{"compound": "YAl3N4", "space_group": "Cm", "method": "r2SCAN meta-GGA", "cell volume per atom [A^3/atom]": 12}